Simulation summary

Formula & Symmetry & Method & Result \\
\hline
Mn$_{2}$Sr$_{2}$NCl$_{5}$ & P-42$_{1}$m, no. 113 & r2SCAN+U+rVV10 & volume 24.0 A^3/atom \\
CrIrO$_{6}$ (chromium iridium oxide) & R-3, no. 148 & r2SCAN & net spin moment 0.00 Bohr magnetons per atom \\